Simulation summary

Q: What does HISS+SOC give for a (100) slab of La4RuIr (space group Cmmm) (14.1 Å thick film) (remark: doubtful: it includes the strain energy of another functional's geometry)?
A: The surface energy γ is 0.68 J/m².

Task: estimate the MS-PBEl result for Sr2CuS2O (space group Immm).
Answer: density of electronic states g(E) within roughly 0.4 eV on either side of the Fermi level 0.134 states/eV per atom

Q: What does PET-MAD-S 1.6 (machine-learned potential) give for Ca2Pt2GaSn3 (space group Cm)?
A: The V/N is 22.1 A^3/atom.

Task: estimate the RPA@r²SCAN result for TaTi5 (space group P6/mmm).
Answer: E_f 0.05 eV atom⁻¹

Q: What does GGA-PBEsol give for Ba2TbSbO6 (space group Fm-3m)?
A: The magnetization M is 0.60 Bohr magnetons per atom.

Task: estimate the HSE06 result for a (100) slab of FrAuSe (space group Cmcm) (14.6 Å thick film).
Answer: E_vac − E_CBM 2.22 eV

Task: estimate the r²SCAN result for O incorporated on the F sublattice (O_F) (site 2 of 3) in cryolite-type Na3NiF6 (substitution level 1/24).
Answer: total spin moment m_s of the cell 5 Bohr magnetons and maximum spin magnetic moment on a single atom 1.053 Bohr magnetons

Q: What does r²SCAN give for a (101) slab of Y5CuGa4 (space group P4/mmm) (13.7 Å thick film)?
A: The surface energy γ is 1.35 J/m².

Task: estimate the MS-PBEl result for Y5Ag (space group P4/mmm) (remark: doubtful: it includes the strain energy of another functional's geometry).
Answer: E_f -0.09 eV atom⁻¹

Q: What does r²SCAN give for a neutral interstitial B atom (B_i) in Ba2La4Sb3O2 (space group I4/mmm) (33-atom supercell)?
A: The greatest distance moved by any host atom is 0.083 Å.

Task: estimate the HSE12 result for the (110) surface of Ca2AuBi (space group Fm-3m) (10.6 Å film) (remark: doubtful: it includes the strain energy of another functional's geometry).
Answer: surface energy γ 0.60 J/m²

Q: What does r²SCAN give for a neutral Li-site vacancy (V_Li) (6-fold site) in NaLi4NBr2 (space group R-3m) (32-atom supercell)?
A: The total spin moment m_s of the cell is 1 Bohr magnetons and the maximum spin magnetic moment on a single atom is 0.405 Bohr magnetons.

Q: What does r²SCAN+SOC give for Ba3Ag8 (space group Immm)?
A: The density of electronic states g(E) within roughly 0.4 eV on either side of the Fermi level is 0.364 states/eV per atom.

Q: What does r²SCAN+SOC give for a (10-10) slab of Y2RuIn3 (space group P63/mmc) (10.0 Å thick film)?
A: The work function Φ is 3.45 eV.

Q: What does MACE-MPA-0 (machine-learned potential) give for a neutral Pd-on-Fe antisite (next to 8 Co and 4 Fe) in Fe3Co7Pd2 (space group Pmmm) (36-atom cell, from the pure elements)?
A: The E_f is 0.09 eV.

Q: What does GGA-PBEsol give for a (10-10) slab of RuZn2Si (space group P63/mmc) (10.3 Å thick film)?
A: The work function Φ is 4.40 eV.